{"compound": "CrSn4", "space_group": "Im-3m", "method": "HSE", "elastic constant C44 [GPa]": 26.73, "largest spin moment on one atom [μB]": 3.580, "Poisson's ratio (Hill average)": 0.271, "longitudinal speed of sound in a polycrystal [km/s]": 3.587, "transverse speed of sound in a polycrystal [km/s]": 2.010, "elastic Debye temperature [K]": 225.0}
{"compound": "LaIr2GeSi", "space_group": "I4mm", "method": "PET-OMat-S (machine-learned potential)", "elastic constant C44 [GPa]": 88.43, "Poisson's ratio (Hill average)": 0.237, "longitudinal speed of sound in a polycrystal [km/s]": 4.677, "transverse speed of sound in a polycrystal [km/s]": 2.746, "elastic Debye temperature [K]": 343.5}
{"compound": "Ti3WAl2", "space_group": "P-3m1", "method": "EAM (force field)", "elastic constant C44 [GPa]": 26.89, "Poisson's ratio (Hill average)": 0.370, "longitudinal speed of sound in a polycrystal [km/s]": 5.246, "transverse speed of sound in a polycrystal [km/s]": 2.382, "elastic Debye temperature [K]": 306.7}
{"compound": "CsLi2SeCl", "space_group": "I4mm", "method": "PET-OMAD-S (machine-learned potential)", "elastic constant C44 [GPa]": 8.29, "Poisson's ratio (Hill average)": 0.214, "longitudinal speed of sound in a polycrystal [km/s]": 3.194, "transverse speed of sound in a polycrystal [km/s]": 1.927, "elastic Debye temperature [K]": 217.2}
{"compound": "LuInSe2", "space_group": "R-3m", "method": "PET-OMat-S (machine-learned potential)", "elastic constant C44 [GPa]": 22.39, "Poisson's ratio (Hill average)": 0.261, "longitudinal speed of sound in a polycrystal [km/s]": 3.208, "transverse speed of sound in a polycrystal [km/s]": 1.825, "elastic Debye temperature [K]": 199.2}
{"compound": "Ti6NiAs2", "space_group": "P-62m", "method": "PET-OMat-S (machine-learned potential)", "elastic constant C44 [GPa]": 78.37, "Poisson's ratio (Hill average)": 0.282, "longitudinal speed of sound in a polycrystal [km/s]": 6.235, "transverse speed of sound in a polycrystal [km/s]": 3.435, "elastic Debye temperature [K]": 454.5}
{"compound": "VCr2Rh9", "space_group": "P-3m1", "method": "PET-OMat-S (machine-learned potential)", "elastic constant C44 [GPa]": 130.0, "Poisson's ratio (Hill average)": 0.233, "longitudinal speed of sound in a polycrystal [km/s]": 6.193, "transverse speed of sound in a polycrystal [km/s]": 3.653, "elastic Debye temperature [K]": 504.4}
{"compound": "Ni6Ga4AlSn", "space_group": "I4/mmm", "method": "MACE-MPA-0 (machine-learned potential)", "elastic constant C44 [GPa]": 53.01, "Poisson's ratio (Hill average)": 0.412, "longitudinal speed of sound in a polycrystal [km/s]": 4.720, "transverse speed of sound in a polycrystal [km/s]": 1.825, "elastic Debye temperature [K]": 262.4}
{"compound": "Sn2Si3Ge5", "space_group": "R3m", "method": "LDA", "elastic constant C44 [GPa]": 43.63, "Poisson's ratio (Hill average)": 0.229, "Vickers hardness (empirical estimate) [GPa]": 6.982, "longitudinal speed of sound in a polycrystal [km/s]": 5.169, "transverse speed of sound in a polycrystal [km/s]": 3.066, "elastic Debye temperature [K]": 354.9}
{"compound": "CaAu2Si", "space_group": "R-3m", "method": "PET-MAD-S 1.6 (machine-learned potential)", "elastic constant C44 [GPa]": 27.46, "Poisson's ratio (Hill average)": 0.316, "longitudinal speed of sound in a polycrystal [km/s]": 3.418, "transverse speed of sound in a polycrystal [km/s]": 1.774, "elastic Debye temperature [K]": 214.4}
{"compound": "Ga4SnBi2Se", "space_group": "I-42m", "method": "SevenNet-l3i5+D3(BJ) (machine-learned potential)", "elastic constant C44 [GPa]": 4.73, "Poisson's ratio (Hill average)": 0.428, "longitudinal speed of sound in a polycrystal [km/s]": 2.870, "transverse speed of sound in a polycrystal [km/s]": 1.019, "elastic Debye temperature [K]": 111.4}
{"compound": "RbScZnBr6", "space_group": "P312", "method": "MACE-MPA-0 (machine-learned potential)", "elastic constant C44 [GPa]": 4.06, "Poisson's ratio (Hill average)": 0.317, "longitudinal speed of sound in a polycrystal [km/s]": 2.423, "transverse speed of sound in a polycrystal [km/s]": 1.255, "elastic Debye temperature [K]": 126.2}
{"compound": "VAu3", "space_group": "I4/mmm", "method": "SevenNet-l3i5 (machine-learned potential)", "remark": "not the ground state; doubtful: it relaxed to a cell whose proportions differ from the given one's by over 8%", "elastic constant C44 [GPa]": 50.87, "Poisson's ratio (Hill average)": 0.409, "longitudinal speed of sound in a polycrystal [km/s]": 3.245, "transverse speed of sound in a polycrystal [km/s]": 1.275, "elastic Debye temperature [K]": 166.6}
{"compound": "Cd2Hg2ZnS5", "space_group": "R3m", "method": "PET-OMat-S (machine-learned potential)", "elastic constant C44 [GPa]": 16.35, "Poisson's ratio (Hill average)": 0.346, "longitudinal speed of sound in a polycrystal [km/s]": 3.729, "transverse speed of sound in a polycrystal [km/s]": 1.809, "elastic Debye temperature [K]": 206.3}
{"compound": "Ti5VC3", "space_group": "P31m", "method": "PET-OMAD-S (machine-learned potential)", "remark": "doubtful: the cell is unstable against strain in DFT", "elastic constant C44 [GPa]": 35.46, "Poisson's ratio (Hill average)": 0.300, "longitudinal speed of sound in a polycrystal [km/s]": 6.946, "transverse speed of sound in a polycrystal [km/s]": 3.713, "elastic Debye temperature [K]": 532.1}
{"compound": "ZrHfPt", "space_group": "P4/nmm", "method": "PET-OMat-S (machine-learned potential)", "elastic constant C44 [GPa]": 65.66, "Poisson's ratio (Hill average)": 0.342, "longitudinal speed of sound in a polycrystal [km/s]": 4.027, "transverse speed of sound in a polycrystal [km/s]": 1.973, "elastic Debye temperature [K]": 244.0}